According to r²SCAN, PdAgAuAl [P4mm] has an average Bader charge of Pd of -1.15 e, an average Bader charge of Ag of 0.11 e, an average Bader charge of Au of -0.98 e and an average Bader charge of Al of 2.01 e.

At the r²SCAN level, orthorhombic Cu2CdSiSe4 [Pmn21, orthorhombic] shows an average Bader charge of Cu of 0.42 e, an average Bader charge of Cd of 0.82 e, an average Bader charge of Si of 2.11 e and an average Bader charge of Se of -0.94 e.

At the r²SCAN level, monoclinic ordered Mg0.5Zn0.5TeO3 [C2/c, monoclinic] shows an average Bader charge of Mg of 1.77 e, an average Bader charge of Zn of 1.36 e, an average Bader charge of Te of 2.35 e and an average Bader charge of O of -1.31 e.

According to r²SCAN+rVV10, tetragonal K10O3Br4 [I4/mmm, tetragonal] has an average Bader charge of K of 0.80 e, an average Bader charge of O of -1.52 e and an average Bader charge of Br of -0.85 e.

According to r²SCAN, orthorhombic cesium uranium vanadium oxide Cs4U2V2O13 [Pmmn, orthorhombic] has an average Bader charge of Cs of 0.89 e, an average Bader charge of U of 3.02 e, an average Bader charge of V of 2.25 e and an average Bader charge of O of -1.09 e.

According to r²SCAN+rVV10, triclinic NbSbF10 [P-1, triclinic] has an average Bader charge of Nb of 3.12 e, an average Bader charge of Sb of 3.41 e and an average Bader charge of F of -0.65 e.

At the r²SCAN level, CaTiO3 [P4mm] shows an average Bader charge of Ca of 1.63 e, an average Bader charge of Ti of 2.32 e and an average Bader charge of O of -1.32 e.

At the r²SCAN level, cubic magnesium fluoride MgF2 [Pa-3, cubic] shows an average Bader charge of Mg of 1.80 e and an average Bader charge of F of -0.90 e.

At the r²SCAN level, hexagonal manganese chromium nitride MnCrN2 [P63/mmc, hexagonal] shows an average Bader charge of Mn of 1.40 e, an average Bader charge of Cr of 1.50 e and an average Bader charge of N of -1.45 e.

At the r²SCAN level, Pt2Cu3Ga [C2/c] shows an average Bader charge of Pt of -0.65 e, an average Bader charge of Cu of 0.20 e and an average Bader charge of Ga of 0.70 e.

At the r²SCAN+rVV10 level, monoclinic C10H15ClN4O4 [P21, monoclinic] shows an average Bader charge of C of 0.58 e, an average Bader charge of H of 0.10 e, an average Bader charge of O of -0.85 e, an average Bader charge of N of -0.91 e and an average Bader charge of Cl of -0.32 e.

According to r²SCAN+U+rVV10, monoclinic sodium silver nickel chloride Na2Ag2NiCl6 [C2/m, monoclinic] has an average Bader charge of Na of 0.87 e, an average Bader charge of Ag of 0.62 e, an average Bader charge of Ni of 1.17 e and an average Bader charge of Cl of -0.69 e.

At the r²SCAN level, orthorhombic intermetallic CaAg5In2 [Immm, orthorhombic] shows an average Bader charge of Ca of 1.42 e, an average Bader charge of Ag of -0.33 e and an average Bader charge of In of 0.13 e.

At the r²SCAN+rVV10 level, monoclinic thallium barium vanadium selenide TlBaVSe4 [P21/m, monoclinic] shows an average Bader charge of Tl of 0.64 e, an average Bader charge of Ba of 1.45 e, an average Bader charge of V of 1.41 e and an average Bader charge of Se of -0.88 e.

According to r²SCAN, cubic intermetallic HoCu4Au [F-43m, cubic] has an average Bader charge of Ho of 1.61 e, an average Bader charge of Cu of -0.19 e and an average Bader charge of Au of -0.86 e.

According to r²SCAN, orthorhombic intermetallic Sc12Co5Sn [Immm, orthorhombic] has an average Bader charge of Co of -2.20 e and an average Bader charge of Sn of -2.44 e.

According to r²SCAN, Ti6TaAl5 [Cmmm] has an average Bader charge of Ti of 0.85 e, an average Bader charge of Ta of -0.93 e and an average Bader charge of Al of -0.83 e.

According to r²SCAN, trigonal ordered Sr0.25Ca0.75Zn2 [P3m1, trigonal] has an average Bader charge of Sr of 1.21 e, an average Bader charge of Ca of 1.29 e and an average Bader charge of Zn of -0.64 e.

According to r²SCAN+U, monoclinic nickel niobium oxide NiNb2O6 [C2/m, monoclinic] has an average Bader charge of Ni of 1.40 e, an average Bader charge of Nb of 2.89 e and an average Bader charge of O of -1.20 e.

According to r²SCAN, tetragonal scandium germanide Sc2Ge [P4/nmm, tetragonal] has an average Bader charge of Sc of 1.15 e and an average Bader charge of Ge of -2.29 e.

According to r²SCAN, rhombohedral intermetallic Ag2Ga13 [R-3m, rhombohedral] has an average Bader charge of Ag of -0.08 e and an average Bader charge of Ga of 0.01 e.

According to r²SCAN+rVV10, orthorhombic strontium tin selenide SrSn3Se4 [Cmmm, orthorhombic] has an average Bader charge of Sr of 1.48 e, an average Bader charge of Sn of 0.93 e and an average Bader charge of Se of -1.07 e.

At the r²SCAN+rVV10 level, triclinic C12H16Cl2N2O [P-1, triclinic] shows an average Bader charge of C of 0.19 e, an average Bader charge of H of 0.20 e, an average Bader charge of O of -1.24 e, an average Bader charge of N of -1.37 e and an average Bader charge of Cl of -0.76 e.

According to r²SCAN, BaPd3Si [Imma] has an average Bader charge of Ba of 1.33 e, an average Bader charge of Pd of -0.60 e and an average Bader charge of Si of 0.48 e.

According to r²SCAN, tetragonal intermetallic ScRuZn2 [I4/mmm, tetragonal] has an average Bader charge of Sc of 1.51 e, an average Bader charge of Ru of -1.06 e and an average Bader charge of Zn of -0.23 e.

According to r²SCAN+U+rVV10, triclinic cesium barium cobalt bromide CsBaCo2Br8 [P-1, triclinic] has an average Bader charge of Cs of 0.87 e, an average Bader charge of Ba of 1.60 e, an average Bader charge of Co of 1.09 e and an average Bader charge of Br of -0.58 e.

At the r²SCAN level, Na3Ag(CO3)2 [C2/m] shows an average Bader charge of Na of 0.90 e, an average Bader charge of Ag of 0.70 e, an average Bader charge of C of 2.33 e and an average Bader charge of O of -1.34 e.

At the r²SCAN+rVV10 level, triclinic SbPS4 [P-1, triclinic] shows an average Bader charge of Sb of 1.32 e, an average Bader charge of P of 1.54 e and an average Bader charge of S of -0.72 e.

At the r²SCAN+rVV10 level, tetragonal strontium bismuth oxide Sr4Bi2O [I4mm, tetragonal] shows an average Bader charge of Sr of 1.40 e, an average Bader charge of Bi of -2.02 e and an average Bader charge of O of -1.55 e.

At the r²SCAN level, orthorhombic intermetallic NiPd6Zn5 [Cmmm, orthorhombic] shows an average Bader charge of Ni of 0.21 e, an average Bader charge of Pd of -0.44 e and an average Bader charge of Zn of 0.48 e.

At the r²SCAN+U level, orthorhombic Sr2YBiCu2O7 [Ima2, orthorhombic] shows an average Bader charge of Sr of 1.61 e, an average Bader charge of Y of 2.23 e, an average Bader charge of Bi of 1.73 e, an average Bader charge of Cu of 1.10 e and an average Bader charge of O of -1.34 e.

According to r²SCAN, tetragonal calcium technetium iridium silicide CaTcIrSi2 [I-4m2, tetragonal] has an average Bader charge of Ca of 1.43 e, an average Bader charge of Tc of -0.56 e, an average Bader charge of Ir of -1.76 e and an average Bader charge of Si of 0.44 e.